compound; symmetry; system; functional; remark; result
proton-assisted ligand exchange of aqueous [PtCl3(OH)(H2O)2] with Cl⁻ ([PtCl3(OH)(H2O)2] + Cl⁻ + H⁺ ⇌ [PtCl4(H2O)2] + H2O); -; -; ωB97M-V/SMD//B3LYP-D4 with 12 explicit outer waters; not checked against measurements, and ωB97M-V/SMD's mean absolute error on binding constants is 1.8 log units; "decadic logarithm of Keq at 25 °C 3.8; ΔrG⦵(25 °C) -21.6 kJ/mol"
an O vacancy with added 2 H near the interface of amorphous HfO2 on amorphous SiO2; -; 0.3 Å into the amorphous HfO2 from interface 1; HSE06 hybrid DFT; "one site in one model; a lower structure may be missing; the passivant doesn't stay bonded at the defect; a nearby site is lower; a lower state of another sort isn't counted; an unsure charge correction; not checked against measurements"; binding energy (positive if bound) relative to 2 separate atoms of interstitial H 4.0 Å into the amorphous SiO2, Fermi level at the VBM of amorphous HfO2 0.22 eV
gas-phase reaction Zr(NMe2)3(NEt2) → Zr(NHEt)(NMe2)3 + C2H4; -; -; PBE0-D3(BJ); -; "modulus of the imaginary harmonic frequency of the transition structure 975 1/cm; dTS(C-H), breaking bond 1.696 Å; dTS(N-C), breaking bond 1.536 Å; internuclear distance of the partially formed N-H bond in the activated complex 1.153 Å"
corundum-type gallium(III) oxide; -; Cr dopant on a Ga site (Cr_Ga); DD-RSH-CAM; this method missed its lab check on levels; "ZPL position for electron capture by a center of charge +1 4.31 eV; Franck–Condon shift for electron capture at charge +1 1.21 eV; mean energy of the phonons coupled to electron capture by a center of charge +1 83 meV; lower bound on the HR factor for electron capture at charge +1 14.6; classical activation energy for non-radiative electron capture by a centre of charge +1 1.99 eV; emission maximum assuming radiative electron capture by a center of charge +1 3.10 eV"
SiO2(101) (α-cristobalite, single SiOH: 4.9 nm⁻²); -; "C atom (in C12H31MoN4; bonded to 3 H and C; C-C 1.54 Å; one of 3 alike) of the adsorbed product of the step O-H* + Mo(NtBu)2(NMe2)2 → O-Mo(NtBu)(NHtBu)(NMe2)2*, 0.61 nm⁻² coverage"; r²SCAN on r²SCAN+rVV10 geometries; the product may have lower forms; "ground-state Bader charge of C -0.01 e; Bader charge on C in the core-hole state, including the charge of the hole -1.07 e; Bader electrons gained by the adsorbate upon core-hole creation (overestimates the charge transfer) 0.11; spread of initial-state C 1s binding-energy shifts over like sites (maximum minus minimum) 0.08 eV"
amorphous HfO2 with 6.7 OH per 100 Å² of surface; -; "reaction [C2H5O]* + MoCl5 → Cl* + [C2H5O]MoCl4 at a full inhibitor layer of ethanol (bound by EtOH + OH* → C2H5O* + H2O; 5.9 per nm²), less one molecule per cell,, lateral cell area: 1.19 nm²"; HSE06-D3(BJ)//r²SCAN+rVV10; "not checked against measurements; a structure isn't fully relaxed; from a constrained structure, not a true saddle; one patch of a glass that a learned potential made; the top may be a constrained point on the way into the layer"; energy of the transition state with respect to the separated reactants -0.28 eV
amorphous In-Zn oxide (In:Zn = 1:5); -; "O atom (bonded to 1 In and 3 Zn; 2.60 Å from the defect) at an O vacancy holding two H (charge +2; as one H on metal and a hydroxyl; the missing O was bonded to 3 In; nearest metals In at 2.1 Å, In at 2.2 Å, In at 2.9 Å, Zn at 3.5 Å and In at 3.6 Å)"; LAK on r²SCAN geometries; "such values missed their lab check; a learned potential made the glass; the sign means little, as η is near 1"; oxygen-17 quadrupolar coupling C_Q -2.23 MHz
3C-SiC; F-43m; interstitial Ti, in the growth that favours it most, with chemical potentials relative to the elements of -1.51 eV for Ti; r²SCAN with HSE06 band edges; "a lower state may be missing; not checked against measurements"; "defect formation energy of the +2 charge state for EF at the valence band edge 4.97 eV; defect formation energy of the +1 charge state for EF at the valence band edge 6.72 eV; defect formation energy of the 0 charge state for EF at the valence band edge 8.89 eV; defect formation energy of the -1 charge state for EF at the valence band edge 11.61 eV"